With PBEsol, we obtain for Ti5Ge3C (P63/mcm) a cell volume per atom of 14.1 Å³/atom.